DFT results

Within optB88-vdW//rev-vdW-DF2, the reaction H2* + O* → OH* + H* on Si-terminated Mo3Si(110) precovered with 14.8 Si per nm² (1.35 nm² cell) (remark: the same calculation in rev-vdW-DF2 missed its lab check on clean surfaces' barriers; the surface itself rearranges; the layer has a lower arrangement that the search missed; the barrier may be too high, as the path starts above the reactants' lowest state; a lower path, on which other bonds change too, may exist) is found to have a reaction barrier referenced to the separately adsorbed reactants of 2.09 eV and a reverse reaction barrier with respect to separately adsorbed products of 1.71 eV. Within RPBE//rev-vdW-DF2, the reaction Ir(EtCp)(chd)* + O* → Ir(cyclo[C(CH2CH2)CHCHCHCH])(chd)* + OH* on Ir(100) (chd: 1,3-cyclohexadiene) (remark: an adsorbed state has a lower form, perhaps behind a barrier) is found to have a reaction barrier referenced to the separately adsorbed reactants of 1.78 eV.